{"formula": "KMg(NH)(NH2)", "sg": "Pnma, no. 62", "xc": "r2SCAN", "rate of change of the band gap with pressure [meV/GPa]": 215, "calculated hydrostatic deformation potential of the gap (dE_g/dlnV) [eV]": -3.78, "calculated direct-gap volume deformation potential aV [eV]": -3.78, "bulk modulus under hydrostatic loading [GPa]": 17.6}
{"formula": "CrThSe3", "sg": "Pnma, no. 62", "xc": "r2SCAN", "rate of change of the band gap with pressure [meV/GPa]": -34.9, "calculated hydrostatic deformation potential of the gap (dE_g/dlnV) [eV]": 2.36, "calculated direct-gap volume deformation potential aV [eV]": 1.95, "logarithmic volume derivative of the magnetic moment": 0.13, "bulk modulus under hydrostatic loading [GPa]": 67.7}
{"formula": "TlHfPS5", "sg": "P-1", "xc": "r2SCAN+rVV10", "rate of change of the band gap with pressure [meV/GPa]": -99.5, "calculated hydrostatic deformation potential of the gap (dE_g/dlnV) [eV]": 1.73, "calculated direct-gap volume deformation potential aV [eV]": 2.05, "bulk modulus under hydrostatic loading [GPa]": 17.4}
{"formula": "NH4VO2(HPO4)", "sg": "Pca21, no. 29", "xc": "r2SCAN+rVV10", "rate of change of the band gap with pressure [meV/GPa]": -19.0, "calculated hydrostatic deformation potential of the gap (dE_g/dlnV) [eV]": 0.67, "calculated direct-gap volume deformation potential aV [eV]": 0.67, "bulk modulus under hydrostatic loading [GPa]": 35.1}
{"formula": "C6H6CuN8O4", "sg": "P21/c, no. 14", "xc": "r2SCAN+rVV10", "rate of change of the band gap with pressure [meV/GPa]": 5.9, "calculated hydrostatic deformation potential of the gap (dE_g/dlnV) [eV]": -0.12, "calculated direct-gap volume deformation potential aV [eV]": -0.13, "bulk modulus under hydrostatic loading [GPa]": 19.6}
{"formula": "K3AsS3", "sg": "P213, no. 198", "xc": "r2SCAN+rVV10", "rate of change of the band gap with pressure [meV/GPa]": 18.5, "calculated hydrostatic deformation potential of the gap (dE_g/dlnV) [eV]": -0.36, "calculated direct-gap volume deformation potential aV [eV]": -0.30, "bulk modulus under hydrostatic loading [GPa]": 19.7}
{"formula": "Ba3Ag2Te4", "sg": "C2/m, no. 12", "xc": "r2SCAN+rVV10", "rate of change of the band gap with pressure [meV/GPa]": -47.8, "calculated hydrostatic deformation potential of the gap (dE_g/dlnV) [eV]": 1.69, "calculated direct-gap volume deformation potential aV [eV]": -0.07, "bulk modulus under hydrostatic loading [GPa]": 35.4}
{"formula": "Sr4Pd4O11", "sg": "Pm", "xc": "r2SCAN", "rate of change of the band gap with pressure [meV/GPa]": 17.1, "calculated hydrostatic deformation potential of the gap (dE_g/dlnV) [eV]": -2.29, "calculated direct-gap volume deformation potential aV [eV]": -1.52, "bulk modulus under hydrostatic loading [GPa]": 134}
{"formula": "Cs8Ni3O8", "sg": "C2/m, no. 12", "xc": "r2SCAN+U+rVV10", "rate of change of the band gap with pressure [meV/GPa]": -21.6, "calculated hydrostatic deformation potential of the gap (dE_g/dlnV) [eV]": 0.47, "calculated direct-gap volume deformation potential aV [eV]": 0.44, "logarithmic volume derivative of the magnetic moment": 0.06, "bulk modulus under hydrostatic loading [GPa]": 21.9}
{"formula": "CoIn2GeO6", "sg": "R3, no. 146", "xc": "r2SCAN+U", "rate of change of the band gap with pressure [meV/GPa]": 11.0, "calculated hydrostatic deformation potential of the gap (dE_g/dlnV) [eV]": -1.83, "calculated direct-gap volume deformation potential aV [eV]": -1.83, "logarithmic volume derivative of the magnetic moment": 0.00, "bulk modulus under hydrostatic loading [GPa]": 167}
{"formula": "RbSrVS4", "sg": "P21/m, no. 11", "xc": "r2SCAN+rVV10", "rate of change of the band gap with pressure [meV/GPa]": -50.6, "calculated hydrostatic deformation potential of the gap (dE_g/dlnV) [eV]": 0.99, "calculated direct-gap volume deformation potential aV [eV]": -0.19, "bulk modulus under hydrostatic loading [GPa]": 19.5}
{"formula": "YInSe3", "sg": "R3m", "xc": "r2SCAN+rVV10", "rate of change of the band gap with pressure [meV/GPa]": 114, "calculated hydrostatic deformation potential of the gap (dE_g/dlnV) [eV]": -4.02, "calculated direct-gap volume deformation potential aV [eV]": -4.02, "bulk modulus under hydrostatic loading [GPa]": 35.4}
{"formula": "TlV5Se8", "sg": "Cm, no. 8", "xc": "r2SCAN", "rate of change of the band gap with pressure [meV/GPa]": 8.2, "calculated hydrostatic deformation potential of the gap (dE_g/dlnV) [eV]": -0.45, "calculated direct-gap volume deformation potential aV [eV]": -1.64, "logarithmic volume derivative of the magnetic moment": 0.31, "bulk modulus under hydrostatic loading [GPa]": 55.2}
{"formula": "BaSrMgSe3", "sg": "Pnma, no. 62", "xc": "r2SCAN+rVV10", "rate of change of the band gap with pressure [meV/GPa]": -44.2, "calculated hydrostatic deformation potential of the gap (dE_g/dlnV) [eV]": 1.91, "calculated direct-gap volume deformation potential aV [eV]": 1.91, "bulk modulus under hydrostatic loading [GPa]": 43.2}
{"formula": "In2Ru2O7", "sg": "Fd-3m", "xc": "r2SCAN", "rate of change of the band gap with pressure [meV/GPa]": -2.9, "calculated hydrostatic deformation potential of the gap (dE_g/dlnV) [eV]": 0.61, "calculated direct-gap volume deformation potential aV [eV]": 0.69, "logarithmic volume derivative of the magnetic moment": 0.19, "bulk modulus under hydrostatic loading [GPa]": 210}
{"formula": "C11H11AgN2O3S", "sg": "P-1, no. 2", "xc": "r2SCAN+rVV10", "rate of change of the band gap with pressure [meV/GPa]": -90.8, "calculated hydrostatic deformation potential of the gap (dE_g/dlnV) [eV]": 1.50, "calculated direct-gap volume deformation potential aV [eV]": 1.50, "bulk modulus under hydrostatic loading [GPa]": 16.5}
{"formula": "Cs2Sc2PaSe6", "sg": "C2/m, no. 12", "xc": "r2SCAN+rVV10", "rate of change of the band gap with pressure [meV/GPa]": -79.5, "calculated hydrostatic deformation potential of the gap (dE_g/dlnV) [eV]": 2.73, "calculated direct-gap volume deformation potential aV [eV]": 2.50, "logarithmic volume derivative of the magnetic moment": 0.18, "bulk modulus under hydrostatic loading [GPa]": 34.3}
{"formula": "FePdSbO6", "sg": "P-31c, no. 163", "xc": "r2SCAN+U", "rate of change of the band gap with pressure [meV/GPa]": 12.7, "calculated hydrostatic deformation potential of the gap (dE_g/dlnV) [eV]": -2.32, "calculated direct-gap volume deformation potential aV [eV]": -2.47, "logarithmic volume derivative of the magnetic moment": 0.04, "bulk modulus under hydrostatic loading [GPa]": 183}
{"formula": "FeAlCrO4", "sg": "C2/c, no. 15", "xc": "r2SCAN+U", "rate of change of the band gap with pressure [meV/GPa]": 6.1, "calculated hydrostatic deformation potential of the gap (dE_g/dlnV) [eV]": -1.21, "calculated direct-gap volume deformation potential aV [eV]": -1.18, "logarithmic volume derivative of the magnetic moment": 0.16, "bulk modulus under hydrostatic loading [GPa]": 197}
{"formula": "Ba2SrCaSb2O", "sg": "Immm, no. 71", "xc": "r2SCAN+rVV10", "rate of change of the band gap with pressure [meV/GPa]": -57.9, "calculated hydrostatic deformation potential of the gap (dE_g/dlnV) [eV]": 2.56, "calculated direct-gap volume deformation potential aV [eV]": 2.56, "bulk modulus under hydrostatic loading [GPa]": 44.1}
{"formula": "RbHf2Br9", "sg": "P2/c, no. 13", "xc": "r2SCAN+rVV10", "rate of change of the band gap with pressure [meV/GPa]": -77.5, "calculated hydrostatic deformation potential of the gap (dE_g/dlnV) [eV]": 1.05, "calculated direct-gap volume deformation potential aV [eV]": 1.06, "bulk modulus under hydrostatic loading [GPa]": 13.6}
{"formula": "Mn2O(PO4)", "sg": "Pnma, no. 62", "xc": "r2SCAN+U", "rate of change of the band gap with pressure [meV/GPa]": -34.5, "calculated hydrostatic deformation potential of the gap (dE_g/dlnV) [eV]": 3.57, "calculated direct-gap volume deformation potential aV [eV]": 3.57, "logarithmic volume derivative of the magnetic moment": 0.05, "bulk modulus under hydrostatic loading [GPa]": 104}
{"formula": "C12H8MnN2O4", "sg": "C2/c", "xc": "r2SCAN+rVV10", "rate of change of the band gap with pressure [meV/GPa]": -131, "calculated hydrostatic deformation potential of the gap (dE_g/dlnV) [eV]": 2.17, "calculated direct-gap volume deformation potential aV [eV]": 2.18, "logarithmic volume derivative of the magnetic moment": -0.01, "bulk modulus under hydrostatic loading [GPa]": 16.6}
{"formula": "Mn2(HPO3)F2", "sg": "Pnma, no. 62", "xc": "r2SCAN+U", "rate of change of the band gap with pressure [meV/GPa]": 20.6, "calculated hydrostatic deformation potential of the gap (dE_g/dlnV) [eV]": -1.30, "calculated direct-gap volume deformation potential aV [eV]": -1.26, "logarithmic volume derivative of the magnetic moment": 0.04, "bulk modulus under hydrostatic loading [GPa]": 62.8}